## Co3 Fe1 Sb4 [#12]
DFT (r2SCAN) results
formation enthalpy: -0.01 eV/atom

## Lu15 O48 Pb1 Tc1 W7 [#1]
r²SCANh results
calculated VBM–CBM gap: 1.52 eV